a Pb3SnS4(010) slab (No. 11) (4.1 Å thick film) was studied in SCAN+rVV10 (remark: doubtful: it includes the strain energy of another functional's geometry), where its surface energy per unit area equals 0.30 J/m2. Within MACE-MPA-0 (machine-learned potential), a HfZrB4(11-20) slab (No. 191) (7.9 Å thick film) is found to have a surface energy per unit area of 3.03 J/m2. Within r2SCAN, the (010) surface of Tl2HgSe2 (Pbam) (17.1 Å film) is found to have a surface energy per unit area of 0.25 J/m2. a Zr2Co2Al(010) slab (No. 71) (7.8 Å thick film) was studied in r2SCAN, where its surface energy per unit area equals 2.18 J/m2. Within r2SCAN+SOC, an IrCu(110) slab (No. 129) (7.7 Å thick film) (remark: doubtful: it includes the strain energy of another functional's geometry) is found to have a surface energy per unit area of 2.64 J/m2. an In4GaAs5(100) slab (No. 82) (9.5 Å thick film) was studied in PBEsol, where its surface energy per unit area equals 0.77 J/m2. Within LDA, an Y5TeSe5(100) slab (No. 12) (12.2 Å thick film) (remark: doubtful: it includes the strain energy of another functional's geometry) is found to have a surface energy per unit area of 1.41 J/m2. The (110) surface of KLiO (Cmce) (12.8 Å film) was studied in PBEsol, where its surface energy per unit area equals 0.46 J/m2. Within vdW-DF3-opt2, the (001) surface of MgBi2 (C2/m) (8.6 Å film) (remark: doubtful: it includes the strain energy of another functional's geometry) is found to have a surface energy per unit area of 0.39 J/m2. Within MACE-MPA-0+D3(BJ) (machine-learned potential), a CdInSbS(11-20) slab (No. 160) (11.0 Å thick film) is found to have a surface energy per unit area of 0.46 J/m2. Within PBEsol, a FePd3Cu(100) slab (No. 63) (3.9 Å thick film) is found to have a surface energy per unit area of 1.98 J/m2. Within HSE06, the (010) surface of Pd8AuIn2 (Immm) (10.6 Å film) (remark: doubtful: it includes the strain energy of another functional's geometry) is found to have a surface energy per unit area of 1.33 J/m2. Within PET-OMat-S (machine-learned potential), a PbCd4Te5(100) slab (No. 44) (6.9 Å thick film) is found to have a surface energy per unit area of 0.18 J/m2. Within r2SCAN, a W2IrRh(100) slab (No. 139) (7.7 Å thick film) is found to have a surface energy per unit area of 3.51 J/m2. The (100) surface of YNiO3 (Pnma) (5.5 Å film) was studied in r2SCAN+rVV10, where its surface energy per unit area equals 1.68 J/m2. Within r2SCAN+rVV10, the (110) surface of Mn3Co (Fm-3m) (6.0 Å film) (remark: doubtful: it includes the strain energy of another functional's geometry) is found to have a surface energy per unit area of 2.04 J/m2. Within HSE06, a MgZnS2(100) slab (No. 31) (11.7 Å thick film) is found to have a surface energy per unit area of 0.48 J/m2. a CaMgYZn(110) slab (No. 99) (12.6 Å thick film) was studied in r2SCAN+SOC (remark: doubtful: it includes the strain energy of another functional's geometry), where its surface energy per unit area equals 0.86 J/m2. Within LDA, a NbIr2(001) slab (No. 141) (12.0 Å thick film) (remark: doubtful: it includes the strain energy of another functional's geometry) is found to have a surface energy per unit area of 3.32 J/m2. Within HSE06, a PbSnS2(010) slab (No. 12) (16.4 Å thick film) (remark: doubtful: it includes the strain energy of another functional's geometry) is found to have a surface energy per unit area of 0.11 J/m2. an YRu2GeSi(100) slab (No. 107) (4.2 Å thick film) was studied in PET-OMat-S (machine-learned potential), where its surface energy per unit area equals 1.93 J/m2. a Mg2Pd3Sn2(11-20) slab (No. 160) (9.0 Å thick film) was studied in PET-OMat-S (machine-learned potential), where its surface energy per unit area equals 0.84 J/m2. a TaW4Mo4(100) slab (No. 139) (18.9 Å thick film) was studied in r2SCAN, where its surface energy per unit area equals 3.89 J/m2. Within PET-OMAD-S (machine-learned potential), a Ru3Ir(100) slab (No. 44) (8.1 Å thick film) is found to have a surface energy per unit area of 3.64 J/m2. a Ti4Co(100) slab (No. 87) (7.0 Å thick film) was studied in MACE-MPA-0 (machine-learned potential), where its surface energy per unit area equals 2.02 J/m2. a PdCo3SiGe3(010) slab (No. 8) (7.1 Å thick film) was studied in SevenNet-l3i5 (machine-learned potential), where its surface energy per unit area equals 1.10 J/m2. Within PBEsol, an AuAgIn(100) slab (No. 129) (8.9 Å thick film) is found to have a surface energy per unit area of 0.92 J/m2. Within HSE06, an AgIn2Te3I(010) slab (No. 8) (4.4 Å thick film) (remark: doubtful: it includes the strain energy of another functional's geometry) is found to have a surface energy per unit area of 0.21 J/m2. a MoRh2(001) slab (No. 62) (8.2 Å thick film) was studied in HISS (remark: doubtful: it includes the strain energy of another functional's geometry), where its surface energy per unit area equals 3.07 J/m2. The (100) surface of BaSrCdPBi (Cmc21) (9.2 Å film) was studied in r2SCAN, where its surface energy per unit area equals 0.67 J/m2. a Ca2HfIr3(10-10) slab (No. 194) (4.9 Å thick film) was studied in PET-OMat-S (machine-learned potential), where its surface energy per unit area equals 1.24 J/m2. Within PBEsol, a Pt2PdNi4(11-20) slab (No. 160) (6.6 Å thick film) is found to have a surface energy per unit area of 2.23 J/m2.